crystal & space group & theory & compression modulus [GPa] \\
\hline
eta-Ti₃NiAl₂O & - & r²SCAN & 170 \\
CoAl₄ & Cmmm & r²SCAN & 118 \\
Ho₃FeO₆ & R-3 & r²SCAN & 165 \\
MgHfBr₆ & R3 & r2SCAN+U & 10 \\
KCuHfS₃ & Cmcm & r2SCAN+rVV10 & 49 \\
Ti3NbAl2C2 & P3m1 & r²SCAN & 157 \\
ordered Mg₀.₅Zn₀.₅S & P-4m2 & r2SCAN+rVV10 & 70 \\
Mn₂Ir & Cmmm & r²SCAN & 166 \\
Ni₃₄Tc₃O₄₀ & I4/mmm & r2SCAN+U & 189 \\
lead scandium antimonate & C2/c & r²SCAN & 139 \\
spinel AgIn₅S₈ & - & r2SCAN+rVV10 & 76 \\
GeMoO₄ & C2/m & GGA-PBEsol & 251 \\